Calculated properties

crystal  symmetry  system  theory  result
AlGa7Zn4  Amm2  -  PBEsol  E_form 0.01 eV per atom
Zr2TiS4Se2  -  two-dimensional (2D) nanosheet  PBE  average nearest-neighbor distance 2.529 Å; vertical distance between the top and bottom atoms 3.290 Å; lattice parameter along the a axis 3.645 Å; unit-cell edge length b 18.88 Å; average distance from the Zr site to its 6 nearest neighbors 2.607 Å